DFT results

Calculations on HfSe₆SnZr (P312, trigonal) (-1.5% biaxial strain in the (0001) plane, other dimensions held) with HSE06+D3(BJ) yield a calculated lowest direct bandgap of 0.639 eV, an avg. in-plane stress (+ = tension) of -2.338 GPa and a strain-induced change in total energy of 5.439 meV per atom.
Calculations on AgPd₂Sc₃ (P4/mmm, tetragonal) with HSE03 (remark: without LO-TO splitting) yield a top zone-centre optical mode of 262 cm⁻¹.
Calculations on Ga4TeSe2S (Cm) with r²SCAN+D3(BJ) yield an E_form of -0.6 eV/atom.
Calculations on GaN₄ScY₂ (Pmmm, orthorhombic) with GGA-PBEsol yield an E_form of -1.3 eV/atom.